First-principles data

When a vacant Si site in high-pressure clinoenstatite (magnesium metasilicate) is calculated with HSE06, the transition level above valence band (+2/+1) is 1.06 eV, the transition level below conduction band (+2/+1) is 5.58 eV, the transition level above valence band (+1/0) is 1.21 eV, the transition level below conduction band (+1/0) is 5.42 eV, the transition level above valence band (0/-1) is 2.68 eV and the transition level below conduction band (0/-1) is 3.95 eV.
When a Te substitutional on As neighboring a vacant Ga site in CuAu-I ordered InGaAs2 in P-4m2, tetragonal (an ordered alloy) is calculated with HSE06, the transition level above valence band (-1/-2) is 0.34 eV and the transition level below conduction band (-1/-2) is 0.29 eV.
We ran r²SCAN on a Ca substitutional on Ga neighboring a Fe substitutional on Ga in β-gallium oxide in C2/m, monoclinic and found that its transition level above valence band (+1/0) is 0.53 eV and its transition level above valence band (0/-1) is 1.11 eV.
When a Zr substitutional on Y in Sr2YSbO6 in P2_1/c, monoclinic is calculated with HSE06, the transition level above valence band (+1/-1) is 4.71 eV, the transition level below conduction band (+1/-1) is 1.06 eV, the transition level above valence band (-1/-3) is 4.98 eV and the transition level below conduction band (-1/-3) is 0.80 eV.